Computed values

Within ωB97X-D3(BJ), gaseous WOF2⁺ (doublet, cation of: difluorooxotungsten) is found to have a Hirshfeld charge on the W atom of 1.30 e, a Hirshfeld charge on the O atom of -0.14 e, a Hirshfeld charge on each F atom of -0.08 e, a Hirshfeld spin population on the W atom of 0.98, a Hirshfeld spin population on the O atom of -0.01 and a Hirshfeld spin population on each F atom of 0.02.
gaseous W(CO)5(NH3) (name: amminepentacarbonyltungsten) was studied in ωB97X-D3(BJ), where its Hirshfeld charge on the W atom equals 0.02 e, its least positive Hirshfeld charge on one carbonyl ligand equals -0.12 e, its most positive Hirshfeld charge on one carbonyl ligand equals -0.04 e and its Hirshfeld charge on the ammine ligand equals 0.27 e.
Within ωB97X-D3(BJ), gaseous WH2⁺ (sextet, rearranged, cation of: tungsten dihydride) is found to have a Hirshfeld charge on the W atom of 0.77 e, a Hirshfeld charge on each H atom of 0.11 e, a Hirshfeld spin population on the W atom of 4.83 and a Hirshfeld spin population on each H atom of 0.08.
gaseous WCl5(OMe2)⁻ (triplet, anion of: pentachloro(dimethyl ether)tungsten) was studied in ωB97X-D3(BJ), where its Hirshfeld charge on the W atom equals 0.35 e, its least positive Hirshfeld charge on one Cl atom equals -0.34 e, its most positive Hirshfeld charge on one Cl atom equals -0.22 e, its Hirshfeld charge on the dimethyl ether ligand equals 0.09 e, its Hirshfeld spin population on the W atom equals 1.57 and its lowest Hirshfeld spin population on one Cl atom equals 0.06.
gaseous W(CO)5(PH3) (name: pentacarbonyl(phosphine)tungsten) was studied in ωB97X-D3(BJ), where its Hirshfeld charge on the W atom equals -0.04 e, its least positive Hirshfeld charge on one carbonyl ligand equals -0.05 e, its most positive Hirshfeld charge on one carbonyl ligand equals -0.03 e and its Hirshfeld charge on the phosphine ligand equals 0.20 e.
gaseous WO2(NMe2)⁻ (singlet, anion of: (dimethylamido)dioxotungsten) was studied in ωB97X-D3(BJ), where its Hirshfeld charge on the W atom equals 0.22 e, its Hirshfeld charge on each O atom equals -0.49 e and its Hirshfeld charge on the dimethylamido ligand equals -0.23 e.
Within ωB97X-D3(BJ), gaseous W(C2H4)(CO)4 (name: tetracarbonyl(ethylene)tungsten) is found to have a Hirshfeld charge on the W atom of 0.16 e, a Hirshfeld charge on the ethylene ligand of 0.01 e, a least positive Hirshfeld charge on one carbonyl ligand of -0.08 e and a most positive Hirshfeld charge on one carbonyl ligand of 0.00 e.
gaseous WO(NMe2)2⁺ (doublet, cation of: bis(dimethylamido)oxotungsten) was studied in ωB97X-D3(BJ), where its Hirshfeld charge on the W atom equals 0.83 e, its Hirshfeld charge on the O atom equals -0.27 e, its Hirshfeld charge on each dimethylamido ligand equals 0.22 e, its Hirshfeld spin population on the W atom equals 1.04, its Hirshfeld spin population on the O atom equals -0.01 and its Hirshfeld spin population on each dimethylamido ligand equals -0.01.
Within ωB97X-D3(BJ), gaseous WOF2⁻ (doublet, anion of: difluorooxotungsten) is found to have a Hirshfeld charge on the W atom of 0.09 e, a Hirshfeld charge on the O atom of -0.46 e, a Hirshfeld charge on each F atom of -0.32 e, a Hirshfeld spin population on the W atom of 0.92, a Hirshfeld spin population on the O atom of -0.02 and a Hirshfeld spin population on each F atom of 0.05.
gaseous WCp2⁺ (quartet, cation of: bis(cyclopentadienyl)tungsten) was studied in ωB97X-D3(BJ), where its Hirshfeld charge on the W atom equals 0.45 e, its Hirshfeld charge on each cyclopentadienyl ligand equals 0.27 e, its Hirshfeld spin population on the W atom equals 2.49 and its Hirshfeld spin population on each cyclopentadienyl ligand equals 0.26.
gaseous WO2S (name: dioxosulfidotungsten) was studied in ωB97X-D3(BJ), where its Hirshfeld charge on the W atom equals 0.88 e, its Hirshfeld charge on each O atom equals -0.32 e and its Hirshfeld charge on the S atom equals -0.23 e.
gaseous W(NtBu)(NMe2) (name: (tert-butylimido)(dimethylamido)tungsten) was studied in ωB97X-D3(BJ) (remark: a ground state's spin is unsure), where its Hirshfeld charge on the W atom equals 0.35 e, its Hirshfeld charge on the tert-butylimido ligand equals -0.25 e, its Hirshfeld charge on the dimethylamido ligand equals -0.09 e, its Hirshfeld spin population on the W atom equals 2.92, its Hirshfeld spin population on the tert-butylimido ligand equals -0.02 and its Hirshfeld spin population on the dimethylamido ligand equals 0.09.